First-principles data

a bilayer of MoSiGeN4 (N-Si-N-Mo-N-Ge-N from the bottom) in AbBcBbA AcCbCcA stacking, sites lettered from the bottom, anions in capitals by DFT-LDA (remark: not checked against measurements) → relative energy with respect to AbBcBbA BaAcAaB stacking 68.61 meV per unit cell, interlayer distance between facing atomic planes 3.563 Å, potential step (top vacuum minus bottom vacuum) -1030.6 mV